Formula; Case; Method; Remark; Reaction barrier with respect to the adsorbed initial state [eV]; Energy of the activated complex with the isolated reactants taken as zero [eV]; ΔE‡_rev (adsorbed products → TS) [eV]; Overall activation energy (maximum energy increase from any state to any later state, including desorption) [eV]
OH-terminated α-cristobalite SiO₂(101) with 4.9 OH nm⁻² as single silanols; "reaction O-BF2* + H2O → O-BF(OH)* + HF (co-reactant's ligand exchange; following O-H* + BF3 → O-BF2* + HF; the grafted B is bonded to one O of the surface), lateral cell size 1.63 nm²"; HSE06-D3(BJ)//r²SCAN+rVV10 with a ωB97M-V cluster correction; r2SCAN+rVV10 missed its lab check on barriers; 0.86; -0.05; 0.37; 0.95